Simulation summary

crystal & space group & case & theory & remark & result \\
\hline
K2PtC2 & P-3m1 & +1% uniaxial strain along [11-20] & DFT (PBE) & - & energy relative to the unstrained cell 0.208 meV/atom; uniaxial stress, positive in tension 0.266 GPa \\
HfSSe & P3m1, No. 156 & ε$_{biax}$ = -1.2% in the (0001) plane & optB88-vdW & - & energy relative to the unstrained cell 3.407 meV/atom; mean in-plane stress, positive in tension -1.891 GPa \\
aluminum arsenate (AlAsO$_4$) & P3$_1$21, No. 152 & ε$_{biax}$ = +1% in the (0001) plane & PET-OMat-S (machine-learned potential) & - & energy relative to the unstrained cell 0.530 meV/atom; mean in-plane stress, positive in tension 0.587 GPa \\
HfTiV$_2$O$_8$ & Cmm2, No. 35 & ε$_{biax}$ = +1% in the (010) plane & PET-OMat-S (machine-learned potential) & - & energy relative to the unstrained cell 3.639 meV/atom; mean in-plane stress, positive in tension 5.234 GPa \\
calcite-type InBO3 & R-3c & -0.5% biaxial strain in the (0001) plane & DFT (PBE) & - & energy relative to the unstrained cell 0.496 meV/atom; mean in-plane stress, positive in tension -1.479 GPa \\
Ti$_5$Nb$_2$NiSi$_8$ & Pm, No. 6 & ε$_{biax}$ = +2% in the (001) plane & PET-OMat-S (machine-learned potential) & - & energy relative to the unstrained cell 8.733 meV/atom; mean in-plane stress, positive in tension 4.502 GPa \\
MoSSe & P$\bar{6}$m2, No. 187 & ε$_{biax}$ = +1.5% in the (0001) plane & GFN1-xTB (tight binding) & doubtful: it relaxed to a cell whose proportions differ from the given one's by over 8% & energy relative to the unstrained cell 4.441 meV/atom; mean in-plane stress, positive in tension 2.426 GPa \\
Ru$_4$PtCu$_4$Al$_3$ & Cm, No. 8 & ε$_{biax}$ = -1% in the (001) plane & MACE-MPA-0 (machine-learned potential) & - & energy relative to the unstrained cell 2.346 meV/atom; mean in-plane stress, positive in tension -2.882 GPa \\
cadmium metastannate (CdSnO$_3$) & C2/m, No. 12 & +2.4% [010] uniaxial strain, lateral dimensions fixed & MACE-MPA-0 (machine-learned potential) & - & energy relative to the unstrained cell 4.506 meV/atom; uniaxial stress, positive in tension 4.147 GPa \\
ZnGePAs & I212121 & -2% uniaxial strain along [010] & DFT (PBE) & - & energy relative to the unstrained cell 2.172 meV/atom; uniaxial stress, positive in tension -1.529 GPa \\
Pd$_3$Ag$_3$Sn$_2$ & Pmm2, No. 25 & ε$_{biax}$ = -2.4% in the (100) plane & DFT (r2SCAN) & doubtful & energy relative to the unstrained cell 11.09 meV/atom \\
Mo2CoS4 & C2/m & +1.5% biaxial strain in the (001) plane, other dimensions held & MACE-MPA-0 (machine-learned potential) & - & energy relative to the unstrained cell 5.028 meV/atom; mean in-plane stress, positive in tension 3.331 GPa \\
Fe3CoNi8 & Pmmm & -2.25% biaxial strain in the (100) plane & MACE-MPA-0 (machine-learned potential) & - & energy relative to the unstrained cell 11.05 meV/atom; mean in-plane stress, positive in tension -7.468 GPa \\
bismuth iridium niobium sulfide (BiIr2NbS8) & Pmn21 & -2% biaxial strain parallel to (001) & PET-MAD-S 1.6+D3(BJ) (machine-learned potential) & - & energy relative to the unstrained cell 8.286 meV/atom; mean in-plane stress, positive in tension -3.337 GPa \\
VCl2 & C2/m & +2.25% biaxial strain in the (001) plane, other dimensions held & PET-OMat-S+D3(BJ) (machine-learned potential) & doubtful: it relaxed to a cell whose proportions differ from the given one's by over 8% & energy relative to the unstrained cell 6.822 meV/atom; mean in-plane stress, positive in tension 2.242 GPa \\
Co3NiSi8 & Pm-3m & +0.8% uniaxial strain along [001] & GFN1-xTB (tight binding) & - & energy relative to the unstrained cell 0.080 meV/atom; uniaxial stress, positive in tension 0.224 GPa \\
hexagonal cesium magnesium chloride & - & ε$_{biax}$ = +0.5% in the (0001) plane & PET-OMat-S+D3(BJ) (machine-learned potential) & - & energy relative to the unstrained cell 0.170 meV/atom; mean in-plane stress, positive in tension 0.190 GPa \\
lanthanum copper oxyselenide (LaCuOSe) & P4/nmm, No. 129 & -2% [100] uniaxial strain & MACE-MPA-0+D3(BJ) (machine-learned potential) & - & energy relative to the unstrained cell 2.700 meV/atom; uniaxial stress, positive in tension -2.493 GPa \\
NaMgAs & P4/nmm, No. 129 & ε$_{biax}$ = -0.75% in the (001) plane & PET-OMAD-S (machine-learned potential) & - & energy relative to the unstrained cell 0.589 meV/atom; mean in-plane stress, positive in tension -0.568 GPa \\
molybdenum diselenide (MoSe$_2$) & - & ultrathin sheet, uniaxial strain of +1% parallel to the shortest primitive vector, no Poisson relaxation & PET-MAD-S 1.6 (machine-learned potential) & - & energy relative to the unstrained cell 0.957 meV/atom; uniaxial stress, positive in tension 0.966 N/m \\
zinc sulfide (ZnS) & P6$_3$mc, No. 186 & ε$_{biax}$ = +1.5% in the (0001) plane & Stillinger-Weber (force field) & - & energy relative to the unstrained cell 2.516 meV/atom; mean in-plane stress, positive in tension 1.370 GPa \\
Mg$_2$ZnCl$_6$ & C2/m, No. 12 & ε$_{biax}$ = +1% in the (100) plane & DFT (LDA) & - & energy relative to the unstrained cell 0.629 meV/atom; mean in-plane stress, positive in tension 0.555 GPa \\
Ti$_3$V$_2$C$_2$N$_3$ & R3m, No. 160 & +3.6% [0001]/[1$\bar{1}$00] shear strain & PET-OMat-S (machine-learned potential) & - & energy relative to the unstrained cell 6.402 meV/atom; shear stress 6.172 GPa \\
In$_3$GaAl$_2$Sb$_6$ & Cm, No. 8 & ε$_{biax}$ = +1.6% in the (100) plane, all other strains zero & PET-OMAD-S+D3(BJ) (machine-learned potential) & - & energy relative to the unstrained cell 5.311 meV/atom; mean in-plane stress, positive in tension 1.681 GPa \\